{"formula": "RhNiAl₂", "case": "(110) thin film, about 12 Å thick", "xc": "SOGGA", "DOS within ~0.2 eV of EF [states/eV per atom]": 0.517}